| Compound | System | Method | Remark | Result |
|---|---|---|---|---|
| one Ru atom on free-standing graphene with a six-atom hole (one ring) whose 6 rim atoms each carry one F | - | HSE06+rVV10 on r2SCAN+rVV10 geometries | the same calculation in r2SCAN+rVV10 missed its lab check; the highest hop lies on one face, not in the crossing | E<sub>TS</sub> − E<sub>free</sub> atom for penetration through the sheet 0.17 eV; transition-state energy for passing through the sheet, relative to an adatom on the pristine sheet 1.53 eV |
| (Gd, Ta):ZrO<sub>2</sub>, antipolar orthorhombic Pbca, Gd/(all cations) = 6.25%, Ta/(all cations) = 6.25% | fully relaxed, single Zr<sub>28</sub>Gd<sub>2</sub>Ta<sub>2</sub>O<sub>64</sub> SQS | r2SCAN+rVV10 | - | ECN(Gd) 6.8; average first-shell bond length of Gd 2.295 Å; ECN(Zr) 6.8; average first-shell bond length of Zr 2.150 Å; ECN(Ta) 6.8; average first-shell bond length of Ta 2.053 Å |
| a-SiO<sub>2</sub> with OH coverage of 4.1 nm⁻² | surface O atom (bonded to Si, and to Si of the adsorbate; 0.4 Å below the adsorbate-free surface's top heavy atom) beside the adsorbed product of the step O-H* + Si2Cl6 → O-Si(SiCl3)Cl2* + HCl (SiCl3 = trichlorosilyl), θ = 0.69 nm⁻² | r2SCAN on r2SCAN+rVV10 geometries | one small patch, and a learned potential made the glass; the surface is metastable, as it has a lower form; the product may have lower forms | ground-state q<sub>Bader</sub>(O) -1.62 e; final-state partial charge on O from Bader analysis, including the charge of the core hole -0.91 e |
| otherwise H-terminated Si(001)-2×1 | band of the antisymmetric deformation of SiH3 bonded to Ge (2 modes per cell) at the reacting site after the step SiH3CH3(g) → SiH3* + CH3* (at neighbouring atoms of two dimers in one row (bare Ge and bare Ge)), supercell cross-section 2.4 nm² | r2SCAN+rVV10 | the product may have lower forms | intensity-weighted band center in the harmonic approximation 941 cm⁻¹; harmonic wavenumber with deuterium substituted for hydrogen 674 cm⁻¹ |